DFT results

* glassy InGaZnO₄, Zn atom (neighbours O at 1.93, 1.95, 1.97 and 2.11 Å; nearest metal Ga at 2.87 Å; 2.52 Å from the defect) at interstitial H (charge +1; as a hydroxyl; nearest metals Zn at 2.5 Å, Zn at 2.5 Å, In at 2.6 Å, In at 2.8 Å and In at 3.1 Å): HSE06 on r2SCAN geometries (remark: such values missed their lab check; a learned potential made the glass; includes a lasting rearrangement of the glass; the sign means little, as η is near 1) quadrupole coupling C_Q of ⁶⁷Zn 20.8 MHz, field-gradient asymmetry η 0.90
* gaseous Mo(OEt), name: ethoxomolybdenum: ωB97M-V//ωB97X-D3(BJ) change in the cation's energy on relaxing from the neutral's geometry -0.16 eV, change in the anion's energy on relaxing from the neutral's geometry -0.05 eV
* rutile TiO2 with 2 Y for Ti and 1 O vacancy in 8 formula units, lowest arrangement found, (110) film at -2% biaxial strain, space group P1, the ideal rutile cell's axes a ≤ b: r2SCAN+rVV10 (remark: not checked against measurements; for one orientation of the dopants; undoped rutile TiO2 comes out much too soft; includes local shifts around the defects) mean polar displacement of Ti along a 0.090 Å, mean polar displacement of Ti along b 0.090 Å, mean polar displacement of Ti along c 0.002 Å
* 2×1-reconstructed Si(100) slab with both atoms of every dimer singly F-terminated, O atom (in CO; bonded to C) of reacted CO (inserted into a surface Si-Si bond), coverage 0.85 × 10¹⁴ cm⁻²: r2SCAN+rVV10 (remark: other products may be lower) bond length O-C 1.21 Å, height above the adsorbate-free surface's top heavy atom 0.8 Å
* unsupported (1̄11) nanosheet comprising 2 cationic layers of m-HfO₂ (P21/c), in-plane cell optimized, areas taken as A_0 (as cut), no surface passivation: r2SCAN on r2SCAN+rVV10 geometries (remark: not checked against measurements) surface energy (mean of both faces) 1.17 J/m2, energy relative to the bulk monoclinic (P21/c) phase 791.7 meV per cation, magnitude of the difference between its faces' vacuum levels 0.00 eV
* the asymmetric 70° grain boundary (10 -6 -4 1)/(8 -6 -2 -9) in hcp Ru: r2SCAN radius of the largest interstitial hole, to the nearest nucleus 2.11 Å
* heavily doped Si (Fd-3m) with N substituting for 1.56% of the host atoms (7.7×10²⁰ cm⁻³), periodic array of neutral dopants, at the undoped r2SCAN lattice, a competing form, site symmetry -43m: r2SCAN (remark: not checked against measurements) energy relative to the preferred form with site symmetry 3m 0.18 eV, mean nearest-neighbor distance of N 2.043 Å, displacement of N from the lattice site 0.00 Å
* amorphous Al2O3 with 7.2 OH per nm², reaction O-H* + PH3 → O-PH2* + H2, 1.11 nm² cell, gas at 10 Pa: transition-state theory on HSE06-D3(BJ)//r2SCAN+rVV10 (remark: r2SCAN+rVV10 missed its lab check on sticking probabilities; includes a surface proton's move; one patch of a glass that a learned potential made; other bonds change too; the slab has a lower form) Arrhenius activation energy of the reaction from the adsorbed state (250 °C) 2.32 eV, log10 of the rate constant of the reaction from the adsorbed state in s⁻¹ (250 °C) -11.5